Calculations on a C-for-Al substitution paired with a N-for-O substitution in corundum (Al2O3) (charge -1, spin 1/2, about C1 symmetry, nucleus: Al with 5 O at 1.76 to 2.08 Å and 1 N at 1.99 Å, 2.96 Å from the atom with the most spin) with HSE06 hybrid DFT (remark: this charge is never the stable one; the isotropic part lacks core polarization) yield a ²⁷Al isotropic hyperfine coupling constant of 66.9 MHz and a ²⁷Al dipolar hyperfine coupling b (A_∥ = a_iso + 2b) of 3.83 MHz.

With PBEsol on HSE06 geometries, we obtain for a C-for-N substitution paired with an Al monovacancy in w-AlN (charge -1, spin 1/2, about Cs symmetry, nucleus: Al with 4 N at 1.86 to 1.89 Å, 1.89 Å from the atom with the most spin) (remark: this charge is never the stable one; the isotropic part lacks core polarization) a ²⁷Al isotropic hyperfine coupling constant of -18.1 MHz and a ²⁷Al dipolar hyperfine coupling b (A_∥ = a_iso + 2b) of 0.94 MHz.